Calculated properties

La8IrIn2 (C2/m); DFT-r2SCAN; bulk modulus: 43 GPa
barium diazenide (I4/mmm); DFT-r2SCAN; interband ε2 (3 eV): 0.77; interband ε2 (5 eV): 1.3
BaRuCl6 (C2/c); r²SCAN+rVV10; nearest neighbours (Ru–Cl): 2.30 Å; nearest neighbours (Ba–Cl): 3.17 Å
BaBiO(AsO4) (P-1); DFT-r2SCAN; shear modulus: 23.5 GPa; Young's modulus: 58.1 GPa; Poisson ratio: 0.24; density: 6.02 g/cm³; hydrostatic bulk modulus: 34.0 GPa; universal anisotropy index: 2.5